Computed values

1. B2PAs [P3m1, No. 156], -1.2% (0001) biaxial strain: HSE06@PBE calculated energy gap 1.50 eV
2. C3H12GaN [R3m, No. 160], pressurized to 2 GPa: LDA (remark: doubtful) electron effective mass m* 1.64 m₀
3. orthorhombic BeSiN2 [Pna21, No. 33], uniaxial ε_[010] = -2.4%, ε⊥ = 0: PBEsol softest optical mode frequency at q = 0 (negative if unstable) 288.5 cm⁻¹, direction-averaged optical dielectric constant 4.592, mean long-wavelength refractive index 2.143
4. AlB2N2P [Imm2]: SevenNet-l3i5 (machine-learned potential) mean atomic volume 9.0 Å3/atom
5. LaAlO3 [Pm-3m], on the lattice of LaGaO3: HSE06 calculated minimum direct band gap 4.948 eV, median energy of optical transitions 9.888 eV [expt.: unstrained LaAlO3 (perovskite, R-3c): band gap 5.6 eV]
6. VCrB2 [Amm2, No. 38]: SCAN+rVV10 density of states within about 0.2 eV of the Fermi energy 0.515 states/eV per atom, Fermi velocity averaged over the Fermi surface 3.667 10⁵ m/s
7. Mg4CdZnS6 [P2/m, No. 10], pressurized to 8 GPa: optB86b-vdW electron effective mass m* 0.31 m₀
8. MnPb4S2Te3 [I4mm, No. 107]: PBEsol total magnetic moment per atom 0.50 μB per atom